DD-PBE0 on HSE06 geometries run on diamond cubic Si, complex formed by Pt at a substitutional site and Se at a substitutional site, charge 0, spin 1, about C3v symmetry, nucleus: Pt with 3 Si at 2.31 to 2.32 Å and 1 Se at 2.50 Å, part of the defect and with the most spin (remark: transition-metal guests' couplings missed their lab check; the ground state is unsure; sensitive to the k-mesh; rough, as it's sensitive to the k-mesh; the orbital term is left out, and may be large) finished: axial ¹⁹⁵Pt hyperfine coupling b (A∥ = a + 2b) = -133 MHz